{"formula": "MgO3Si perovskite", "case": "substitutional arsenic on the magnesium site (As_Mg), substitution level 1/8", "xc": "WC", "remark": "doubtful: it includes the strain energy of another functional's geometry", "ΔE_sub [eV]": 7.54}